Simulation summary

1. VWCr2 [Cmme]: r2SCAN volume 14.0 Å³/atom
2. Ca4Fe5VO14 [Pma2]: r2SCAN maximum on-site magnetic moment 3.57 Bohr magnetons, magnetic polarization J 0.00 T, FM stabilisation energy against the most favourable competing order -237 meV per magnetic atom
3. rhombohedral BCN [R$\bar{3}$m]: r2SCAN volume 9.6 Å³/atom
4. monoclinic Zn$_3$(PO$_4$)$_2$ [P2$_1$/c]: r2SCAN bulk elastic modulus 101 GPa